Calculated properties

YCo2Zn (R3m), (11-20) surface, 8.0 Å film | DFT (PBEsol) | avg. NN distance rNN: 2.427 Å | slab thickness between the outermost nuclei: 6.290 Å | minimum distance between any two atoms: 2.187 Å
Rb2RuI6(111) surface (Fm-3m), 12.7 Å thin film | HISS | calculated bandgap: 1.65 eV
ZrTaNi4 (F-43m) | DFT (PBEsol) | density of states N(E) averaged over approximately EF ± 0.4 eV: 1.188 states/eV per atom
CuC3NH4I (P-1) | PBEsol+D3 | calculated bandgap: 0.93 eV
RhCoNi4Al6 (Pmm2), point defect Co_Al^0 (next to 6 Al, 2 Co, 4 Ni and 2 Rh), 24 atoms/cell | r2SCAN meta-GGA | density of states N(E) averaged over approximately EF ± 0.4 eV: 0.456 states/eV per atom | near-EF spin polarization: -12.78 %
cubic indium monoarsenide (F-43m), point defect Sb_In, sublattice concentration 1/16 | HSE06 hybrid DFT | calculated width of the largest electronic gap close to EF: 0.356 eV | calculated HOMO-LUMO gap: 0.356 eV; vs observed: undoped InAs (F-43m): band gap = 0.35 eV (bulk)
NbRh5(100) surface (Cmmm), 5.7 Å thin film | HISS | calculated bandgap: 0.00 eV
ordered Hf0.5Zr0.5Si(110) surface (P4/mmm), 10.6 Å thin film | r2SCAN meta-GGA | avg. NN distance rNN: 2.647 Å | slab thickness between the outermost nuclei: 8.429 Å | minimum distance between any two atoms: 2.601 Å